Calculated properties

Q: What does r2SCAN give for CsMgTlTe2 (C2/m)?
A: The harmonic average of the effective mass of holes over crystal directions is 1.819 mₑ, the shear modulus (VRH average) is 7.23 GPa, the Young's modulus E in the Hill approximation is 18.31 GPa, the Poisson's ratio (Hill) is 0.266, the polycrystalline longitudinal sound velocity is 2.136 km/s and the polycrystalline transverse sound velocity is 1.206 km/s.

Task: estimate the r2SCAN+D3(BJ) result for a two-dimensional crystal of Hf2S3Se3Zr (P31m) (3-layer stack).
Answer: harmonic average of the effective mass of holes over crystal directions 0.235 mₑ

Q: What does HSE06 give for Be6Hg2MgTe12Zn3 (Cm)?
A: The harmonic average of the effective mass of holes over crystal directions is 0.436 mₑ and the ΔH_mix relative to Be3HgZn2Te6 (P3m1) and Be3HgMg2Te6 (P3m1) is 2.018 meV/atom.

Task: estimate the mBEEF result for CdZn2STe2 (P3m1).
Answer: harmonic average of the effective mass of holes over crystal directions 0.262 mₑ

Q: What does r2SCAN give for Bi3In3SeTe5 (Cm)?
A: The harmonic average of the effective mass of holes over crystal directions is 0.279 mₑ, the shear modulus (VRH average) is 10.71 GPa, the Young's modulus E in the Hill approximation is 27.46 GPa, the maximum zone-centre phonon frequency ω_max of the modelled cell is 133.7 cm⁻¹, the ΔH_mix relative to InBiTe2 (R3m) and InBiSe2 (R3m) is 9.168 meV/atom and the Poisson's ratio (Hill) is 0.281.

Task: estimate the r2SCAN result for AlGaIn2O6 (Cm) (remark: doubtful).
Answer: harmonic average of the effective mass of holes over crystal directions 1.577 mₑ

Q: What does PBEsol give for Ba3S6SnSr2 (C2) (remark: doubtful)?
A: The harmonic average of the effective mass of holes over crystal directions is 1.326 mₑ.

Task: estimate the r2SCAN+D3(BJ) result for Al5GaIn2S4Se2Te2 (Cm).
Answer: harmonic average of the effective mass of holes over crystal directions 0.358 mₑ and ΔH_mix relative to In2Al5GaTe4S4 (Cm) and In2Al5GaSe4S4 (Cm) 0.055 meV/atom

Q: What does HLE17 give for MoPtS6Sn (P312) (remark: doubtful: the gap is so narrow that the bands may be inverted)?
A: The harmonic average of the effective mass of holes over crystal directions is 0.831 mₑ.

Task: estimate the r2SCAN result for Cd5O8SnZn (Immm).
Answer: harmonic average of the effective mass of holes over crystal directions 0.792 mₑ

Q: What does HSE06 give for BaMgO2 (Pnma) (remark: doubtful)?
A: The harmonic average of the effective mass of holes over crystal directions is 1.322 mₑ.

Q: What does r2SCAN+D3(BJ) give for AuAsO4 (C2/c) (remark: doubtful)?
A: The harmonic average of the effective mass of holes over crystal directions is 2.505 mₑ.